Computed values

| Crystal | Symmetry | Method | Remark | Result |
|---|---|---|---|---|
| Zr3Al | #221 | RPBE + defect scattering theory | not checked against measurements | residual resistivity per at.% of excess Zr (dilute limit, with Zr on Al's site as the compensating defect) 12.8 μΩ cm; residual resistivity per at.% of excess Al (dilute limit, with Al on Zr's site as the compensating defect) 32.4 μΩ cm |
| Zr4Al3 | #191 | r2SCAN + defect scattering theory | not checked against measurements | residual resistivity per at.% of excess Zr (dilute limit, with Zr on Al's site as the compensating defect) 53.4 μΩ cm; residual resistivity per at.% of excess Al (dilute limit, with Al on Zr's site as the compensating defect, at the 2d Zr site) 19.5 μΩ cm |
| ZrSi2 | Cmcm | r2SCAN + defect scattering theory | not checked against measurements; may not be converged with the cell's size | residual resistivity per at.% of excess Zr (dilute limit, with Si vacancy as the compensating defect, at the 4c Si site whose nearest neighbor is Si at 2.39 Å) 103 μΩ cm |